Simulation summary

UReB<sub>4</sub> (uranium rhenium boride) (R-3m) / r2SCAN / calculated band gap: 0.00 eV
Cs<sub>2</sub>Mg<sub>25</sub>H<sub>52</sub> (cesium magnesium hydride) (P1) / HSE06 / calculated band gap: 4.19 eV
MgTlLiNaSbSe<sub>4</sub> (R3m) / DD-r2SCANH with spin-orbit coupling / calculated band gap: 1.11 eV
ZrScLaSrO<sub>6</sub> (Pc) / G0W0 with spin-orbit coupling / calculated band gap: 6.53 eV
CdCON<sub>2</sub>H<sub>4</sub>Cl<sub>2</sub> (P-1) / HSE06 / calculated band gap: 5.26 eV
Lu14Si14O47 (P1) / HSE06 / calculated band gap: 3.18 eV
LiCuO<sub>2</sub> (lithium copper oxide) (Pnma) / HSE06 / calculated band gap: 2.48 eV
Sr8Sn2Se3S (C2/m) / HSE06 / calculated band gap: 0.85 eV
HfAs2O7 (C2/c) / HSE06 / calculated band gap: 6.17 eV
Ca<sub>9</sub>As<sub>2</sub>Se<sub>6</sub> (P-31m) / HSE06 / calculated band gap: 1.31 eV
Nb<sub>3</sub>Ni<sub>2</sub>Si (niobium nickel silicide) (Fd-3m) / r2SCAN / calculated band gap: 0.00 eV
CsAg2I3 (Pnma) / r2SCAN / calculated band gap: 2.85 eV
NaPO<sub>3</sub> (I4<sub>1</sub>/a) / HSE06 / calculated band gap: 7.29 eV
BaSnN<sub>2</sub> (barium tin nitride) (R-3m) / HSE06 / calculated band gap: 1.80 eV
SrCa2GeI2 (Fddd) / HSE06 / calculated band gap: 1.19 eV
ordered GaSb<sub>0.25</sub>As<sub>0.25</sub>P<sub>0.5</sub> (I-4) / HSE06 / calculated band gap: 1.52 eV